First-principles data

| compound | space group | case | theory | remark | result |
|---|---|---|---|---|---|
| Sr5Ni2Bi | I4/mcm | - | r²SCAN | - | formation energy per atom -0.28 eV atom⁻¹ |
| Ba3O | Cmme, #67 | - | r²SCAN | the magnetic order is undecided | highest magnetic moment on any atom 0.13 μB; spontaneous magnetization 0.02 T |
| Ba2YBiO6 | Fm-3m | - | HSE06+D3 | - | formation energy per atom -2.61 eV atom⁻¹ |
| Ga2Nb3 | P4/mbm, #127 | (310)-oriented surface | r²SCAN | - | work function 4.24 eV |
| SnGeTe2 | Pm, #6 | - | HSE06 | - | calculated minimum direct band gap 0.25 eV |
| CaH4As2O8 | P-1 | element: O, site: O2 | the Bethe-Salpeter equation for an X-ray absorption spectrum (on r2SCAN's bands) | - | O K-edge XANES first-peak cross section (BSE) 2.36 Mb |
| Nb3SeS3 | P63/m, #176 | - | r2SCAN+rVV10 | - | atomic volume 20.3 Å³/atom |
| Pd7Ba2 | R-3m, #166 | - | r2SCAN with the coupling to phonons | - | linear specific heat coefficient γel (r2SCAN, incl. any SOC correction) 21.14 mJ/(mol K²) |
| Ti2PbO5 | Pmmn, #59 | - | HSE06 | - | atomic volume 14.2 Å³/atom |
| CuAg2PTe4 | Pmn21, #31 | - | HSEsol | - | magnetic moment per atom 0.00 μB/atom |
| FeSbSe | P21/c, #14 | - | HSE06 | - | calculated energy band gap 1.18 eV |
| CaFeOSe | Pnma | temperature: 300 | Boltzmann equation in the hybrid HSE06 | without scattering by spins | average κL at 300 K (HSE06, BTE) 5.52 W/(m K); smallest eigenvalue of κ_lat (HSE06, phonon BTE, T = 300 K) 4.42 W/(m K); HSE06 Boltzmann-transport lattice thermal conductivity anisotropy (highest/lowest direction) at 300 K 1.38 |
| CaNa2P4O12 | P4/nbm, #125 | - | r²SCAN | - | high-frequency dielectric constant 2.50; lowest zone-center optical phonon frequency 50 1/cm; highest optical phonon frequency for q → 0 including the nonanalytic term 1354 1/cm |
| Cd3SiO5 | P4/nmm, #129 | (101)-oriented surface | r²SCAN | - | VBM depth below vacuum 6.00 eV |
| AgLaCa2F8 | P4/mmm, #123 | - | HSE06 | - | calculated energy band gap 5.48 eV |
| Be3ZnTe4 | P-43m, #215 | temperature: 300 | HSE06 | - | phonon thermal conductivity in the direction of highest conductivity at 300 K from HSE06 Boltzmann transport calculations 25.66 W/(m K); orientation-averaged phonon thermal conductivity at 300 K excluding phonon-isotope scattering (BTE with the HSE06 hybrid functional) 29.16 W/(m K); proportion of heat-carrying phonon scattering due to 4-phonon interactions at 300 K (Peierls-Boltzmann equation, HSE06 hybrid functional) 8.0 %; thermal-conductivity-weighted median phonon mean free path at 300 K from HSE06 BTE calculations 160.7 nm; a-axis lattice thermal conductivity at 300 K (BTE, HSE06) 25.66 W/(m K); b-axis lattice thermal conductivity at 300 K (HSE06, phonon BTE) 25.66 W/(m K) |